DFT results

r2SCAN+rVV10 predicts that Ti3NbAs5 in Cm (remark: the magnetic order is undecided) has a net moment of 0.01 μB/atom.
r2SCAN gives Sr2YPSe6 in Cmc21 a net moment of 0.00 μB/atom.